{"compound": "zero-bias MIM junction of FE Hf0.5Zr0.5O2(001) (Pca2_1) with Mo(110) on both sides", "system": "thickness 8 cation layers, ordered alloy, bcc-Mo strained to the film's in-plane lattice, single domain, abrupt interfaces, cubic fluorite as the polarization reference, top interface enriched by 1/2 H per outermost cation, polarization pointing down", "method": "RPBE on r2SCAN+rVV10 geometries", "remark": "not checked against measurements; includes any change in the interface's reconstruction", "energy change from the stoichiometric interface (relative to H2 at 0 K, uncorrected) [eV per H added]": -0.15}